Simulation summary

ordered InTe0.5S0.5 (R-3m), under 0.5 GPa
functional: PBEsol
change in volume: -0.859 %

CdAlInTe4 (I-4), at 1 GPa
functional: PBEsol
change in volume: -3.122 %

CdHgSSe (R3m), under 4 GPa
functional: PBEsol
change in volume: -5.989 %

Ti2Si3C5 (P3m1), under 2 GPa
functional: r2SCAN
change in volume: -0.993 %

quartz (silicon(IV) oxide) (P3221), under 10 GPa
functional: PBE
change in volume: -17.68 %

calcium subnitride (Ca2N) (R-3m), under 1.5 GPa
functional: PBE
change in volume: -4.183 %

PbBi2Te4 (I-4m2), at 1.5 GPa
functional: PBE
change in volume: -3.960 %

Ba3ZrSn2O9 (P4/mmm), under 2 GPa
functional: PBEsol
change in volume: -1.244 %

NbTi2MoN4 (P4/mmm), under 2 GPa
functional: PBEsol
change in volume: -0.617 %

Sr2ZrTiO6 (I4/m), under 6 GPa
functional: PBEsol
change in volume: -3.309 %

ScPb2SbO6 (P4/mmm), under 8 GPa
functional: PBE
change in volume: -4.928 %

NbPCl (P-6m2), under 3 GPa
functional: PBE+D3(BJ)
change in volume: -4.798 %

tetragonal NbRu, under 12 GPa
functional: PBEsol
change in volume: -4.189 %

Hf2TiN2O (I4/mmm), under 4 GPa
functional: PBEsol
change in volume: -1.387 %

1T-PtSe2 (P-3m1), at 1.5 GPa
functional: PBE+D3(BJ)
change in volume: -2.158 %

HgBiO2 (P4mm), under 8 GPa
functional: PBE
change in volume: -18.24 %